intermetallic CrIrNi, thin (010)-oriented layer, thickness: approx. 8 Å, indexing: ordered cell, substitution: Mn for outermost Cr / r²SCAN (remark: doubtful) / electron work function 5.01 eV
monoclinic intermetallic Pd2Ni (C2/m), (001) face, thickness t = 11.6 Å / PBEsol / electron work function 5.05 eV